{"formula": "Ta5Mo4", "sg": "P-3m1", "case": "Nb substituting for Ta (site 3 of 3), 1 in 20", "xc": "SG4", "remark": "doubtful: it includes the strain energy of another functional's geometry", "substitution energy [eV]": 0.03}
{"formula": "hexagonal Au3Ag2In", "sg": "P-6m2, no. 187", "xc": "HSE06 hybrid DFT", "mean density of states in a window of roughly ±0.2 eV centred on EF [states/eV per atom]": 0.261}
{"formula": "trigonal TiSi3TaC5", "sg": "P3m1, no. 156", "case": "Va_C⁰ defect (site 1 of 5), 40-atom supercell, elemental reference states", "xc": "r2SCAN+SOC", "formation energy E_f [eV]": 1.31}
{"formula": "Ca2CoIn8", "sg": "P4/mmm", "case": "neutral In vacancy (site 1 of 3), 33-atom cell, from the pure elements", "xc": "DFT-LDA", "remark": "doubtful: it includes the strain energy of another functional's geometry", "formation energy E_f [eV]": 1.13}
{"formula": "Sc4GaAl2N7", "sg": "Cm", "case": "neutral N vacancy (site 3 of 7), 28-atom cell, from the pure elements", "xc": "HSE06 hybrid DFT", "remark": "doubtful: it includes the strain energy of another functional's geometry", "formation energy E_f [eV]": 3.41}
{"formula": "HfZrTi2N4", "sg": "R-3m", "xc": "HSE12", "mean density of states in a window of roughly ±0.4 eV centred on EF [states/eV per atom]": 0.296}
{"formula": "cubic RhPtSi", "sg": "F-43m, no. 216", "xc": "revTPSS", "mean density of states in a window of roughly ±0.4 eV centred on EF [states/eV per atom]": 0.325}
{"formula": "half-Heusler ScNiBi", "case": "Sb_Bi defect, substitution level 1/8", "xc": "WC", "calculated widest DOS gap near the Fermi level EF [eV]": 0.262, "calculated electronic gap between occupied and empty levels [eV]": 0.262}
{"formula": "anti-CdI2-type Ti2O", "sg": "P-3m1", "case": "N substituting for O, 11.1% N", "xc": "r2SCAN meta-GGA", "remark": "doubtful: the average over energy may be far from the value at the Fermi level itself, and can even change the other way", "mean density of states in a window of roughly ±0.4 eV centred on EF [states/eV per atom]": 0.362}
{"formula": "tetragonal VMnAl2", "sg": "P4/mmm, no. 123", "case": "Re_Mn defect, substitution level 1/8", "xc": "BLYP", "remark": "doubtful: it includes the strain energy of another functional's geometry", "substitution energy [eV]": 0.42}
{"formula": "orthorhombic Rb2KOCl(110) surface", "sg": "Cmcm, no. 63", "case": "3.9-Å-thick slab", "xc": "HSE06 hybrid DFT", "specific surface energy [J m⁻²]": 0.23}
{"formula": "V4SbSe8", "sg": "F-43m", "case": "(001) surface, 5.1 Å film", "xc": "r2SCAN meta-GGA", "mean density of states in a window of roughly ±0.2 eV centred on EF [states/eV per atom]": 0.262, "near-EF spin polarization [%]": 66.21, "maximum atom-resolved spin moment [μ_B]": 1.907}
{"formula": "cubic V2Al3(001) surface", "sg": "P4132, no. 213", "case": "10.0-Å-thick slab", "xc": "WC", "remark": "doubtful: it includes the strain energy of another functional's geometry", "specific surface energy [J m⁻²]": 1.89}
{"formula": "Ag8In3", "sg": "C2/m", "case": "(100) surface, 13.5 Å film", "xc": "OFR2", "workfunction [eV]": 4.08}
{"formula": "L12 Pt3Sn", "sg": "Pm-3m, no. 221", "case": "Be_Pt defect, 4.17% Be doping", "xc": "DFT (PBEsol)", "mean density of states in a window of roughly ±0.4 eV centred on EF [states/eV per atom]": 0.327}
{"formula": "monoclinic In5GaAs5Sb", "sg": "Cm, no. 8", "xc": "N12", "calculated electronic gap between occupied and empty levels [eV]": 0.043}